Simulation summary

Calculations on the F-S pair (F off-centre on a vacant Ru site and S on Ru's site) in Ru (P63/mmc) (96-site supercell, 2.58 Å apart, on lattice sites 2.65 Å apart, sharing no host neighbours, F beside 2 Ru) with r2SCAN meta-GGA yield a shortest sulfur-ruthenium distance of 2.32 Å and a displacement of S from the ideal lattice site of 0.58 Å.